DFT results

orthorhombic Ba2SmInSe5 [#36], cell and ions relaxed in r2SCAN+rVV10 by HSE (remark: 4f levels left out) -> computed least direct gap 1.97 eV
Heusler Co2TiAl [Fm-3m] by vdW-DF-cx -> net moment 0.2 μB/atom; vs measured: saturation moment per atom = 0.185 μB (L2_1 Heusler)
Heusler Rh2MnGe [Fm-3m] by revTPSS -> volume 13 Å³/atom
cubic PrB6 [#221] by SCAN -> lattice constant a 4.130 Å; vs measured: a = 4.13 Å (cubic, X-ray diffraction)